{"formula": "PtNi5", "sg": "P4/mmm", "xc": "PBEsol+DMFT", "largest lasting moment of a d shell in the paramagnet [μB]": 0.378, "largest instantaneous moment of a d shell [μB]": 1.054, "mass enhancement of the quasiparticles": 2.292}